Calculated properties

With r2SCAN, we obtain for CoPd₇Pt (space group No. 44) (moments aligned ferromagnetically) a density of states within about 0.4 eV of the Fermi energy of 1.005 states/eV per atom, a spin polarization near the Fermi level of -30.33 % and a largest on-site spin moment of 2.322 Bohr magnetons. Calculations on Si2C3 (space group Imm2) (at 1 GPa) with r2SCAN+rVV10 yield a lattice parameter a of 2.733 Å, a lattice parameter b of 2.736 Å, a c of 27.40 Å, a ρ_calc of 2.988 g cm⁻³, a mean nearest-neighbour distance of 1.778 Å and a minimum first-shell coordination distance d_min of C of 1.608 Å. Calculations on Sc₄FeAl₃ (space group No. 123) (+2.4% biaxial strain in (001), no Poisson relaxation) with OFR2 yield a density of states within about 0.2 eV of the Fermi energy of 0.355 states/eV per atom and a mean in-plane stress (negative in compression) of 4.626 GPa. With r2SCAN, we obtain for Cu₅AuAg₂In₆Sn₂ (space group No. 42) (under biaxial strain of +2.4% in the (010) plane) a density of states within about 0.4 eV of the Fermi energy of 0.300 states/eV per atom and a mean in-plane stress (negative in compression) of 2.114 GPa. With r2SCAN, we obtain for Mg₂ZrSnO₆ (space group No. 146) a lattice parameter a of 5.260 Å, a c of 14.18 Å, a ρ_calc of 5.200 g cm⁻³ and a mean nearest-neighbour distance of 2.040 Å. Calculations on Y₃Sc₃P₂As₃Sb (space group No. 8) with HSE06 yield a mean atomic volume of 22.8 Å3/atom. With r2SCAN, we obtain for Fe₈Co (space group No. 139) a magnetic moment of 2.54 μB/atom. With PET-OMat-S (machine-learned potential), we obtain for Sc2Al3SiGe (space group P-1) (+1.5% biaxial strain in the (001) plane) a mean atomic volume of 17.9 Å3/atom. With PET-OMAD-S (machine-learned potential), we obtain for Y2Cu4Pb5 (space group I4/mmm) a minimum optical phonon frequency ω_min at the Γ point (imaginary modes negative) of -41.49 cm⁻¹. With mBEEF, we obtain for Ca₂ZnO₃ (space group No. 164) a direction-averaged hole mass m_h (harmonic mean) of 1.023 m0. With r2SCAN, we obtain for YPdMn (space group Pmma) (remark: not the ground state; doubtful) a mean atomic volume of 19.0 Å3/atom. With LDA, we obtain for Cu₃Nb₂S₈ (space group No. 164) (lattice parameters set to Pd₃Nb₂S₈ values) a magnetic moment of 0.00 μB/atom. With PET-MAD-S 1.6 (machine-learned potential), we obtain for Sc₂Cu₂Al₂InSn (space group No. 65) (under biaxial strain of +1.5% in the (100) plane) a mean atomic volume of 18.1 Å3/atom. Calculations on Zr₃GeO₈ (space group No. 121) (at 1.5 GPa) with HSE06 yield a lattice parameter a of 4.994 Å, a c of 10.42 Å, a ρ_calc of 6.060 g cm⁻³, a mean nearest-neighbour distance of 1.937 Å, a minimum first-shell coordination distance d_min of O of 1.770 Å and a maximum first-shell O–neighbour separation r_max of 2.163 Å. In experiments on Zr3GeO8 (I-42m) at ambient pressure, a = 5.005, c = 10.55 Å (neutron diffraction). With optB88-vdW, we obtain for BaCu2Bi4 (space group Cmmm) (on the lattice of BaAu2Bi4) (remark: doubtful) a density of states within about 0.2 eV of the Fermi energy of 0.483 states/eV per atom. Calculations on NaAgPbSe₂ (space group No. 13) with HSE06 yield a heat of formation of -0.61 eV/atom.